Computed values

| Formula | Symmetry | System | Functional | Remark | Result |
|---|---|---|---|---|---|
| Pd4B | Pm | (001) surface | r2SCAN | on the B side of (001), C next to Pd, O to B | barrier to splitting gaseous CO2 in r2SCAN 0.39 eV; energy of CO2's fragments side by side in r2SCAN -0.90 eV |
| Na4Bi2S (101) surface | I4/mmm, #139 | - | r2SCAN | on (101), C next to Na, O to Bi and Na | barrier to splitting gaseous CO2 in r2SCAN 0.46 eV; barrier to splitting adsorbed CO2 in r2SCAN 1.23 eV; transition-state energy for splitting CO2 in r2SCAN 0.46 eV; energy of CO2's fragments side by side in r2SCAN 0.34 eV |
| NaLiPtCuSn2 | P21/c | (011) surface | r2SCAN | on (011), C next to Pt, O to Cu, Na and Sn | barrier to splitting gaseous CO2 in r2SCAN 0.17 eV; barrier to splitting adsorbed CO2 in r2SCAN 1.11 eV; transition-state energy for splitting CO2 in r2SCAN 0.17 eV; energy of CO2's fragments side by side in r2SCAN -0.55 eV |
| In8Bi (301) surface | I4/mmm, #139 | - | r2SCAN | on (301), next to In | barrier to splitting gaseous CO2 in r2SCAN 1.21 eV; transition-state energy for splitting CO2 in r2SCAN 1.21 eV |